α-cristobalite SiO<sub>2</sub>(101) with a single-silanol density of 4.9 nm⁻², reaction O-Y(C5H5)2* + H2O → O-Y(C5H5)(OH)* + CpH (co-reactant's ligand exchange; following O-H* + YCp3 → O-Y(C5H5)2* + CpH; the grafted Y is bonded to one O and one OH of the surface), lateral cell size 1.63 nm² / rev-vdW-DF2//r2SCAN+rVV10 (remark: not checked against measurements; includes a rearrangement of the surface) / adsorption energy prior to reaction (negative values indicate binding) -0.93 eV
hydroxylated α-Al<sub>2</sub>O<sub>3</sub>(0001) (15.3 bridging OH nm⁻²), reaction O-H* + YCp3 → O-Y(C5H5)2* + CpH (first ligand exchange), lateral cell size 1.37 nm² / r2SCAN+rVV10 (remark: not checked against measurements; a ligand has slipped in that state) / adsorption energy prior to reaction (negative values indicate binding) -1.02 eV
clean Ge(111)-(2×2) with adatoms, reaction GeH3Cl(g) → GeH3* + Cl* (dissociative adsorption; GeH3 goes to the Ge rest atom and Cl to the Ge adatom) at an adatom and the nearest rest atom (bare Ge and bare Ge), lateral cell area of 1.66 nm² / rev-vdW-DF2//r2SCAN+rVV10 (remark: not checked against measurements) / adsorption energy prior to reaction, negative for binding -0.35 eV / reaction energy from separated reactants to product -1.15 eV
β-Si<sub>3</sub>N<sub>4</sub>(0001) (Cl: 6.0 nm⁻², NH: 6.0 nm⁻²), etch step (*N)2(*NH)SiCl + HCl(g) → (*N)(*NH)SiCl2 + *NH (HCl breaking the Si-N back bond (to *N)), 1.50 nm² slab model / r2SCAN+rVV10 (remark: not checked against measurements) / pre-reaction adsorption energy (negative = favorable) -0.16 eV / relative energy of the product at the best site found (separated reactants as zero) 0.95 eV
α-AlF3(01-12) at its fivefold site, ligand transfer F* + Zn(C2H5)2 → C2H5* + ZnF(C2H5), which hands C2H5 to a top Al atom (originally bonded to 5 F), 1.92 nm² cell / ωB97M-V//r2SCAN+rVV10 (remark: not checked against measurements) / pre-reaction adsorption energy, negative for a bound state -1.32 eV / energy of the adsorbed product state with respect to the separated reactants -0.72 eV / reaction energy ΔE = E(separated products) − E(separated reactants), lowest-energy surface structure found 1.29 eV
bare θ-TaN(0001), ending in Ta, etch step CH3Cl(g) → CH3 (on 3 Ta) + Cl (on 3 Ta) (CH3Cl breaking its C-Cl bond), 0.89 nm² cell / RPBE//r2SCAN+rVV10 (remark: not checked against measurements; its electronic state is in doubt; the surface is metastable, as it has a lower form) / pre-reaction adsorption energy, negative for a bound state -0.23 eV / reaction energy relative to the separated reactants -3.14 eV
bare InP(110) surface, etch step SOCl2(g) → 2 Cl (each on 1 In) + SO (on 1 In and 1 P) (SOCl2 breaking its S-Cl bond), A = 1.47 nm² per surface cell / r2SCAN+rVV10 (remark: not checked against measurements) / pre-reaction adsorption energy, negative for a bound state -0.61 eV / reaction energy relative to the separated reactants -2.38 eV
hydroxylated monoclinic-phase HfO<sub>2</sub>(-111) at 2.3 terminal plus 2.3 bridging OH per nm², reaction O-H* + ZnMe2 → O-ZnMe* + CH4 (first ligand exchange), lateral cell size 1.31 nm² / HSE06-D3(BJ)//r2SCAN+rVV10 (remark: not checked against measurements; includes a rearrangement of the surface; the reference surface relaxed to a lower form) / adsorption energy prior to reaction (negative values indicate binding) -1.45 eV
hydroxylated anatase TiO2(001), with 4.7 terminal OH per nm², reaction OH* + MeOH → OMe* + H2O (surface group's replacement), 1.28 nm² cell / RPBE//r2SCAN+rVV10 (remark: not checked against measurements) / adsorption energy prior to reaction, negative for binding -0.35 eV / ΔE<sub>rxn</sub> from the separated reactants to the separated products -0.04 eV / pre-desorption reaction energy, from separated reactants to adsorbed products 0.41 eV / desorption energy of the gaseous product -0.45 eV
otherwise bare GaN(10-10), reaction N2H4(g) + CH3* → N2H3* + CH4(g) (exchange with a surface group; the molecule's H atom bonds to the surface group's C atom, and the rest of the molecule stays on the surface) at a surface Ga atom, with an H-terminated N neighbour, 1.32 nm² supercell / ωB97M-V//r2SCAN+rVV10 (remark: not checked against measurements) / adsorption energy prior to reaction, negative for binding -2.13 eV / ΔE<sub>rxn</sub> from the separated reactants to the separated products -0.58 eV / pre-desorption reaction energy, from separated reactants to adsorbed products -0.88 eV / desorption energy of the gaseous product 0.30 eV
H-terminated Si(100)-(2×1) with one H per dimer atom, reaction Si-H* + Cu(dmap)2 → Si-Cu(dmap)* + Hdmap (ligand exchange on a hydrogen-ended surface; dmap = 1-dimethylamino-2-propoxo), lateral cell area of 1.18 nm² / rev-vdW-DF2//r2SCAN+rVV10 (remark: not checked against measurements) / adsorption energy prior to reaction, negative for binding -0.66 eV / ΔE<sub>rxn</sub> from the separated reactants to the separated products 0.17 eV / best-site reaction energy including product desorption, from separated reactants to separated products (best of the sites found) -0.13 eV / pre-desorption reaction energy, from separated reactants to adsorbed products -0.70 eV / desorption energy of the gaseous product 0.87 eV
(110) facet of MgF<sub>2</sub>, ligand transfer F* + HBr → Br* + HF, which hands Br to a top Mg atom (originally bonded to 5 F), A = 1.58 nm² per surface cell / r2SCAN+rVV10 (remark: not checked against measurements) / pre-reaction adsorption energy, negative for a bound state -0.86 eV